Computed values

## Ba1 F22 Ru2 Xe5 (#69)
r²SCAN results
Bader partial charge averaged over Ba sites: 1.82 e
Bader partial charge averaged over Ru sites: 2.54 e
Bader partial charge averaged over Xe sites: 1.26 e
Bader partial charge averaged over F sites: -0.60 e

## Sr-Ga-Sn compound SrGa4Sn2 (#15)
r²SCAN results
Bader partial charge averaged over Sr sites: 1.33 e
Bader partial charge averaged over Ga sites: -0.25 e
Bader partial charge averaged over Sn sites: -0.16 e